Simulation summary

cubic Hf-Ta compound HfTa [Pm-3m] | LDA (VWN) (remark: doubtful: it includes the strain energy of another functional's geometry) | mixing energy relative to Ta and Hf in the Im-3m structure: 95.89 meV/atom
cubic Hf-Ta compound Hf7Ta [Im-3m] | HISS (remark: doubtful: the cell and its end members may not have kept one structure) | mixing energy relative to Ta and Hf in the Im-3m structure: 52.31 meV/atom